Calculated properties

the aqueous cleavage of the Si-C bond of Si(OH)3-C(SiH3)3 (a cluster model of SiC or SiCO) by OH⁻, 3 further explicit waters, etchant at 1 mol/L, associative path
functional: ωB97M-V/SMD//B3LYP-D4
remark: this method missed its lab check
Gibbs energy of the reactant complex relative to the separated reactants (25 °C): -19.4 kJ/mol
Gibbs energy of the first transition state relative to the separated reactants (Si-O forms, 25 °C): 37.0 kJ/mol
Gibbs energy of the intermediate relative to the separated reactants (adduct, 25 °C): 13.8 kJ/mol
Gibbs energy of the second transition state relative to the separated reactants (Si-C breaks and H transfer, 25 °C): 44.0 kJ/mol
Gibbs energy of the product complex relative to the separated reactants (25 °C): -82.3 kJ/mol

molecular H₂ trapped interstitially in an amorphous In/Ga/Zn oxide, In:Ga:Zn = 2:1:1, mean over sites beside voids
functional: DFT-r2SCAN
remark: a learned potential made the glass; not checked against measurements
lowest single-hop barrier (charge 0, from H2 to one H on metal and a hydroxyl): 0.50 eV
lowest single-hop barrier (charge 0, H2 moves to another place): 0.96 eV

interstitial H in amorphous Ga2O3, 180-atom sample no. 1
functional: DD-PBE0 + transition-state theory with r2SCAN prefactors
remark: a learned potential made the glass; the activation energy is too high, to judge by measurements
activation energy of the defect's diffusivity (charge +1, 100 to 400 °C): 1.52 eV
log10 of the diffusivity's Arrhenius prefactor in cm²/s (charge +1, 100 to 400 °C): -0.2

B-doped Σ11 (113)[11̄0] symmetric tilt grain boundary in fcc Ir, substituting on the most open Ir site, one solute atom per 0.86 nm²
functional: DFT-r2SCAN
remark: this method missed its lab check; the solute relaxes over 1 Å off that site
segregation energy from an interstitial site in bulk Ir (negative if bound): -0.03 eV

a 5-layer stack of WS2 in AbA CaC AbA BcB CaC stacking, sites lettered from the bottom, anions in capitals
functional: r2SCAN+rVV10
remark: not checked against measurements
mean electrostatic potential at layer 5's atoms minus layer 4's (from the bottom): -60.9 mV
electron transfer upward from layer 4 to layer 5: 1.71 ×10¹² cm⁻²

gaseous Sn(NH2)4, name: tetraamidotin
functional: ωB97X-D3(BJ)
zero-point energy: 2.760 eV

amorphous Al2O3 with 7.2 OH per nm², reaction [C4H7O2]* + Mo(CO)6 → [C4H7O2]Mo(CO)5* + CO at a full inhibitor layer of butanoic acid (bound by nPrCOOH + OH* → C4H7O2* + H2O; 4.5 per nm²), 1.11 nm² cell, gas at 10 Pa
functional: transition-state theory on rev-vdW-DF2//r2SCAN+rVV10
remark: not checked against measurements; one patch of a glass that a learned potential made; the slab has a lower form; with estimated vibrations
Arrhenius activation energy of the reaction from the adsorbed state (250 °C): 1.66 eV
log10 of the rate constant of the reaction from the adsorbed state in s⁻¹ (250 °C): -3.7
log10 of the reverse rate constant in s⁻¹ (250 °C): 10.0
log10 of the reaction probability per collision (250 °C): -17.2

hydroxylated monoclinic ZrO2(-111), with 4.5 bridging OH per nm², surface O atom (bonded to Zr, and to Zr of the adsorbate; accepting an H bond from O; 0.3 Å above the adsorbate-free surface's top heavy atom) beside the adsorbed product of the step O-H* + Zr(NEtMe)4 → O-Zr(NEtMe)3* + HNEtMe, coverage 0.75 per nm²
functional: HSE06 ΔSCF on r2SCAN+rVV10 geometries
remark: its lab check passed, but had no case like this; the product may have lower forms
core-level O 1s binding energy (from the vacuum level of the adsorbate-free surface, calibrated to one measured line): 534.31 eV
core-level O 1s binding-energy shift (relative to the substrate's own line): -0.33 eV

a single Rh adatom on Rh(111) with W in a quarter of its top layer
functional: transition-state theory on RPBE with PBEsol's prefactor
remark: not checked against measurements; the program warned about an electronic state; the added element's arrangement is assumed
rate per path of hopping in the easiest direction (25 °C): 1.5e-05 s⁻¹
rate per path of hopping in the easiest direction (100 °C): 0.043 s⁻¹
rate per path of hopping in the easiest direction (250 °C): 370 s⁻¹
rate per path of hopping in the easiest direction (400 °C): 58000 s⁻¹

gaseous RhCl2⁺, quintet, cation of: rhodium dichloride
functional: PBE0-D3(BJ)//ωB97X-D3(BJ)
remark: a ground state's spin is unsure
electronic energy of the triplet relative to the quintet: 0.15 eV

a single Mo adatom on one layer of pseudomorphic Ti on Ta(110)
functional: DFT-PBEsol
remark: the added element's arrangement is assumed
distance to the nearest Ti atom (at its lowest site): 2.31 Å
height above the clean surface's outermost atom (at its lowest site): 1.20 Å
Bader charge (at its lowest site): -1.05 e
magnitude of its Hirshfeld spin moment (at its lowest site): 0.01 μB

bare TiN(100) versus hydroxylated monoclinic ZrO2(-111), with 4.5 bridging OH per nm², initial uptake of tetrakis(dimethylamido)zirconium after the inhibitor bis(dimethylamino)dimethylsilane (100 Pa; a full layer wherever it stays), precursor at 10 Pa
functional: transition-state theory on optB88-vdW//r2SCAN+rVV10 (no better than guessing on published processes)
remark: r2SCAN+rVV10 missed its lab check on sticking probabilities; first steps on ideal surfaces, not a film's selectivity; this approach missed its lab check on selectivity; uptake on TiN(100) is rough; uptake on ZrO2 may be too low
log10 of the uptake rate on TiN(100) over that on ZrO2 (150 °C): 15.9
log10 of the uptake rate on TiN(100) over that on ZrO2 (250 °C): 12.9

Ni₂In₃ in P3̄m1, #164
functional: DFT-PBEsol
remark: not checked against measurements
Fermi surface area summed over both spins: 21.7 Å⁻²
mean Fermi velocity: 7.68 ×10⁵ m/s
density of states at the Fermi level: 0.332 states/(eV atom)

Si₂H₆* + I* -> SiH₃SiH₂* + HI* step on the Si-terminated Mo₃Si(110) slab
functional: rev-vdW-DF2
remark: not checked against measurements; an adsorbate has partly split
reaction energy (each species adsorbed separately): 0.57 eV

HfO₂ (polar orthorhombic Pca2₁) doped with Sr on 3.12% of the cation sublattice and charge-balanced by vacancies on 1.56% of O sites, (001) film at +2% biaxial strain, one quasi-random Hf31SrO63 cell, single domain, axis 1 the long one and 3 along the polarization as counted from fluorite
functional: DFT-PBEsol
remark: not checked against measurements
elastic constant C11: 247 GPa
elastic constant C22: 346 GPa
elastic constant C33: 336 GPa
elastic constant C23: 103 GPa
elastic constant C13: 71 GPa
elastic constant C12: 75 GPa

RhAl in Pm3̄m, #221, free-standing 1.04 nm thick (100) film, 7 atomic layers, both faces Al-terminated, 300 K, current along [011]
functional: DFT-r2SCAN
remark: not checked against measurements; the relaxation wasn't fully converged; magnetic here, unlike the bulk, perhaps spuriously; functionals differ widely on its moments
ballistic conductance per width: 9.26 G₀/nm
ballistic conductance per cross-sectional area: 0.688 ×10¹⁵ S/m²
ratio to the bulk's ballistic conductance per area: 1.67
ratio to the bulk's conductivity (at the same constant relaxation time): 1.20
share of the ballistic conductance in the majority spin channel: 77 %

graphite(0001) slab, one impact of a neutral 14 eV Ar atom, incident at 45° from the normal, on a line that passes 1.90 Å from C at the top and 1.47 Å from C at the top, slab at 0 K, depths below the host's highest atom, negative above it
functional: r2SCAN molecular dynamics
remark: one trajectory, not a mean
kinetic energy of the projectile (at 1.3 fs): 14.03 eV
kinetic energy of the projectile (at 9.2 fs): 13.91 eV
kinetic energy of the projectile (at 17.2 fs): 13.29 eV
kinetic energy of the projectile (at 25.5 fs): 11.40 eV
kinetic energy of the projectile (at 34.8 fs): 8.12 eV
kinetic energy of the projectile (at 39.1 fs): 6.79 eV

diamond cubic Si in Fd-3m, C on Si's site next to Zn on Si's site, charge 0, spin 1, about C3v symmetry, nucleus: Si with 4 Si at 2.36 Å, 5.95 Å from the atom with the most spin, mean of 6 alike
functional: DFT-HSE06
net spin on the atom (in its Voronoi cell): 0.015 electrons
net s spin on the atom (in its PAW sphere): 0.001 electrons
net p spin on the atom (in its PAW sphere): 0.006 electrons
net d spin on the atom (in its PAW sphere): 0.001 electrons

wurtzite GaN in P6₃mc, #186, complex of O incorporated on the N sublattice and a H interstitial defect, charge 0
functional: DFT-r2SCAN
remark: such values missed their lab check
initial-state N 1s binding-energy shift from the perfect crystal (mean over 2 atoms 2.7 Å from the defect's centre, the lower in value of 2 sorts there): -0.26 eV
initial-state N 1s binding-energy shift from the perfect crystal (mean over 2 atoms 2.7 Å from the defect's centre, the higher in value of 2 sorts there): -0.15 eV
initial-state N 1s binding-energy shift from the perfect crystal (one atom 3.3 Å from the defect's centre): 0.17 eV
initial-state N 1s binding-energy shift from the perfect crystal (one atom 3.6 Å from the defect's centre): -0.05 eV
initial-state N 1s binding-energy shift from the perfect crystal (one atom 4.1 Å from the defect's centre): 0.07 eV

clean W(110), reaction [I]* + HfCl4 → Cl* + [I]HfCl3 at a full inhibitor layer of iodoethane (bound by EtI → C2H4* + I* + ½ H2; 2.7 per nm²), 1.48 nm² cell, gas at 10 Pa
functional: transition-state theory on optB88-vdW//r2SCAN+rVV10
remark: not checked against measurements; no saddle was found; the products lie above the transition state; with estimated vibrations
log10 of the reaction probability per collision (250 °C): -6.8

bare Ru(10-10), reaction aniline → C6H6N* + H* (by C-H scission), 0.92 nm² cell, gas at 10 Pa
functional: transition-state theory on optB88-vdW//r2SCAN+rVV10
remark: r2SCAN+rVV10 missed its lab check on sticking probabilities; assumes that the H is carried off; its electronic state is in doubt; r2SCAN+rVV10's magnetism here may be an artefact
log10 of the net rate per site in s⁻¹, ignoring competing reactions (150 °C): 4.4
log10 of the net rate per site in s⁻¹, ignoring competing reactions (250 °C): 4.4
log10 of the net rate per site in s⁻¹, ignoring competing reactions (350 °C): 4.3
log10 of the net rate per site in s⁻¹, ignoring competing reactions (450 °C): 4.3

SiO₂/Si(110) (model 2), O atom (bonded to 2 Si at 1.62 to 1.65 Å with an angle of 150°; 3.5 Å from the defect's centre; 0.1 Å into the amorphous SiO2 from the interface) at a Si dangling bond (backed by three Si, a centre of the Pb family) (charge 0; spin moment 1 μB; 1.2 Å into the Si from the interface) in a stack
functional: PBEsol ΔSCF on HSE06 geometries
remark: atoms' shifts narrowly missed their lab check; one small model of the interface; the mean of any spin-split line
core-level O 1s binding-energy shift (relative to the same atom without the defect): -0.01 eV

amorphous InGaZnO_x (In/Ga/Zn molar ratio 1/1/4), O atom (bonded to 4 Zn; to 1 In and 3 Zn without the defect; 1.50 Å from the defect) at interstitial H (charge -1; as a hydroxyl; nearest metals Zn at 2.2 Å, Zn at 2.3 Å, In at 2.5 Å, Zn at 2.7 Å and Zn at 2.9 Å)
functional: DFT-r2SCAN
remark: not checked against measurements; a learned potential made the glass; metals trap two of the electrons, and in HSE06 such forms are almost never as stable as charge +1; includes a lasting rearrangement of the glass; without the cell's charged background, about 0.2 eV higher per unit of positive charge; with the core hole its sign may differ
initial-state O 1s binding-energy shift (relative to its element's mean in the defect-free film): -0.60 eV
initial-state O 1s binding-energy shift (relative to the same atom without the defect): -0.30 eV

interstitial H in a stack of amorphous HfO2 between Ti3AlC(001) electrodes, 0.9 Å from the electrode's outer plane at interface 1, 7.2×10¹³ per cm²
functional: DFT-HSE06
remark: one site in one model; run without spin
number of Bader electrons that the electrode gains from the defect: -0.70
Bader charge of the H atom: -0.81 e

F atom loss from gaseous TiFCl to form TiCl
functional: ωB97M-V//ωB97X-D3(BJ)
remark: not checked against measurements
bond dissociation energy at 0 K: 6.38 eV

the aqueous cleavage of the Si-N bond of Si(NH2)2(OH)-NHSiH3 (a cluster model of silicon nitride) by HF2⁻, 3 further explicit waters, etchant at 1 mol/L, an alternative to the lowest path found, associative path
functional: PBE0-D3(BJ)/SMD//B3LYP-D4
remark: this method missed its lab check; ωB97M-V's Si-N barriers are far below those from measured etch rates
Gibbs energy barrier at 25 °C (largest rise from the reactants or any minimum reached first): 78.4 kJ/mol

reaction AlH3(N(CH3)3)* → AlH2(N(CH3)3)* + H* on Al-terminated θ-CuAl2(001) precovered with 1.1 dmap per nm², 1.83 nm² cell, dmap: 1-dimethylamino-2-propoxide
functional: RPBE//rev-vdW-DF2
remark: the surface itself rearranges
activation barrier from the adsorbed reactant: 0.59 eV
energy of the transition state relative to the gas-phase reactant: -0.22 eV

clean TiN(100) surface, reaction [C6H6N]* + Ru(dmbd)(CO)3 → [C6H6N]Ru(dmbd)(CO)2* + CO (Ru(dmbd)(CO)3 = tricarbonyl(2,3-dimethylbutadiene)ruthenium) at a full inhibitor layer of aniline (bound by aniline → C6H6N* + ½ H2; 4.5 per nm²), 1.78 nm² cell
functional: rev-vdW-DF2//r2SCAN+rVV10
remark: not checked against measurements; from a constrained structure, not a true saddle; its electronic state is in doubt
activation barrier (from the adsorbed state): 5.09 eV

ZnCl2 adsorbed on bare bixbyite In2O3(111), coverage 0.56 per nm², intact
functional: RPBE-D3//r2SCAN+rVV10
remark: not checked against measurements
adsorption energy (negative if bound): -1.89 eV

monoclinic (P21/c) HfO2 with Y on 12.5% of the cation sites and compensating vacancies on 3.12% of the O sites, with the dopants clustered on neighbouring sites, stress-free, Hf28Y4O62 cell
functional: DFT-HSE06
remark: not checked against measurements
shortest edge of the pseudocubic cell: 5.178 Å
middle edge of the pseudocubic cell: 5.192 Å
longest edge of the pseudocubic cell: 5.335 Å

amorphous InGaZnO4 (cooled at 3 K/ps), O atom (bonded to 1 In and 2 Zn; 2.26 Å from the defect) at an O vacancy (charge +2; the missing O was bonded to 1 In, 1 Ga and 2 Zn; nearest metals Zn at 2.1 Å, In at 2.2 Å, Zn at 2.3 Å, Ga at 2.6 Å and Ga at 3.6 Å)
functional: HSE06 on r2SCAN geometries
remark: such values missed their lab check; a learned potential made the glass; includes a lasting rearrangement of the glass
quadrupole coupling C_Q of ¹⁷O: 5.15 MHz

gaseous In(EtCp)Me, name: (ethylcyclopentadienyl)(methyl)indium
functional: ωB97X-D3(BJ)
zero-point energy: 4.754 eV